Within HSE06 hybrid DFT, aluminum replacing silicon in Ga₄SiO₈ (#12) (remark: further charges may be stable) is found to have a transition level above valence band (+1/0) of 0.48 eV, a transition level below conduction band (+1/0) of 4.11 eV, a transition level above valence band (0/-1) of 0.69 eV and a transition level below conduction band (0/-1) of 3.91 eV.
Within r2SCAN with HSE06 band edges, hydrogen in an interstitial position in SrSn(PO₄)₂ (#15) (at the allowed chemical potentials that minimize its formation energy) is found to have a formation energy with Fermi level in mid gap of 0.87 eV.